DFT results

DFT-r2SCAN run on W4Zn3 (P21/m) finished: calculated energy band gap = 0.00 eV